PET-MAD-S 1.6 (machine-learned potential) run on GaAl5N4P2 in P3m1 finished: shear modulus (Hill average) = 74.63 GPa, Young's modulus (Hill average) = 191.6 GPa, elastic constant C11 = 233.2 GPa, elastic constant C12 = 88.72 GPa, elastic constant C13 = 99.56 GPa, elastic constant C33 = 294.9 GPa
GGA-PBEsol run on ordered Mg₀.₇₅Cd₀.₂₅O in Cmmm, No. 65 finished: shear modulus (Hill average) = 90.57 GPa, Young's modulus (Hill average) = 226.8 GPa, Poisson's ratio (Hill average) = 0.252, longitudinal speed of sound in a polycrystal = 7.410 km/s, transverse speed of sound in a polycrystal = 4.266 km/s
r²SCAN run on Sc₂InN₃ in P3̄m1, No. 164 finished: shear modulus (Hill average) = 129.7 GPa, Young's modulus (Hill average) = 321.0 GPa, elastic constant C11 = 409.4 GPa, elastic constant C12 = 111.9 GPa, elastic constant C13 = 97.60 GPa
GFN1-xTB (tight binding) run on PdAg₇ in Fm3̄m, No. 225 finished: shear modulus (Hill average) = 25.16 GPa, Young's modulus (Hill average) = 70.42 GPa, elastic constant C11 = 137.8 GPa, elastic constant C12 = 106.2 GPa, elastic constant C44 = 34.36 GPa, Poisson's ratio (Hill average) = 0.400
PET-OMat-S (machine-learned potential) run on TiPtAl₂ in P4/mmm, No. 123 finished: shear modulus (Hill average) = 52.12 GPa, Young's modulus (Hill average) = 138.0 GPa, elastic constant C11 = 178.0 GPa, elastic constant C12 = 98.81 GPa, elastic constant C13 = 117.9 GPa, elastic constant C33 = 153.1 GPa
MACE-MPA-0 (machine-learned potential) run on Sr₄ZnO₅ in I4/mmm, No. 139 finished: shear modulus (Hill average) = 54.11 GPa, Young's modulus (Hill average) = 133.2 GPa, elastic constant C11 = 143.9 GPa, elastic constant C12 = 45.75 GPa, elastic constant C13 = 49.56 GPa, elastic constant C33 = 165.6 GPa
SevenNet-0 (machine-learned potential) run on AgZnVO₄ in I4̄, No. 82 finished: shear modulus (Hill average) = 12.92 GPa, Young's modulus (Hill average) = 35.95 GPa, elastic constant C11 = 72.20 GPa, elastic constant C12 = 43.76 GPa, elastic constant C13 = 49.95 GPa, elastic constant C33 = 62.99 GPa
SevenNet-l3i5 (machine-learned potential) run on LaTeSe2O in P4/nmm finished: shear modulus (Hill average) = 19.97 GPa, Young's modulus (Hill average) = 53.65 GPa, elastic constant C11 = 99.53 GPa, elastic constant C12 = 57.53 GPa, elastic constant C13 = 32.05 GPa, elastic constant C33 = 80.52 GPa
GGA-PBEsol run on ordered Ta₀.₇₅Nb₀.₂₅NO in Cm, No. 8 finished: shear modulus (Hill average) = 71.83 GPa, Young's modulus (Hill average) = 195.4 GPa, highest zone-centre vibration of the computed cell = 940.6 cm⁻¹, energy of mixing from TaNO and NbNO in the C2/m structure = 4.062 meV/atom, Poisson's ratio (Hill average) = 0.360, longitudinal speed of sound in a polycrystal = 6.485 km/s
MACE-MPA-0 (machine-learned potential) run on V₂NiCu in P4/mmm, No. 123 finished: shear modulus (Hill average) = 54.35 GPa, Young's modulus (Hill average) = 146.0 GPa, elastic constant C11 = 258.6 GPa, elastic constant C12 = 95.86 GPa, elastic constant C13 = 115.2 GPa, elastic constant C33 = 229.6 GPa
PET-OMAD-S (machine-learned potential) run on ordered AgGaSe₀.₅Te₁.₅ in C2, No. 5 finished: shear modulus (Hill average) = 16.39 GPa, Young's modulus (Hill average) = 44.11 GPa, highest zone-centre vibration of the computed cell = 217.1 cm⁻¹, Poisson's ratio (Hill average) = 0.345, longitudinal speed of sound in a polycrystal = 3.413 km/s, transverse speed of sound in a polycrystal = 1.659 km/s
SevenNet-l3i5+D3(BJ) (machine-learned potential) run on Sr4CaS5 in I4/mmm finished: shear modulus (Hill average) = 30.09 GPa, Young's modulus (Hill average) = 76.31 GPa, elastic constant C11 = 92.44 GPa, elastic constant C12 = 48.44 GPa, elastic constant C13 = 23.16 GPa, elastic constant C33 = 118.6 GPa
GGA-PBEsol run on K2Ca2BiAs in P4mm finished: shear modulus (Hill average) = 10.14 GPa, Young's modulus (Hill average) = 26.04 GPa, elastic constant C11 = 41.37 GPa, elastic constant C12 = 3.77 GPa, elastic constant C13 = 14.47 GPa
optPBE-vdW run on ZrSe₅ in Cmcm, No. 63 finished: shear modulus (Hill average) = 11.69 GPa, Young's modulus (Hill average) = 30.38 GPa, Poisson's ratio (Hill average) = 0.300
PET-OMat-S (machine-learned potential) run on ordered ZnS₀.₂₅Te₀.₇₅ in Cm, No. 8 finished: shear modulus (Hill average) = 23.38 GPa, Young's modulus (Hill average) = 60.12 GPa, Poisson's ratio (Hill average) = 0.286, longitudinal speed of sound in a polycrystal = 3.874 km/s, transverse speed of sound in a polycrystal = 2.121 km/s, elastic Debye temperature = 234.7 K
PET-MAD-S 1.6 (machine-learned potential) run on Pt7Te in Fm-3m finished: shear modulus (Hill average) = 27.36 GPa, Young's modulus (Hill average) = 78.57 GPa, elastic constant C11 = 229.5 GPa, elastic constant C12 = 193.0 GPa, elastic constant C44 = 35.89 GPa, Poisson's ratio (Hill average) = 0.436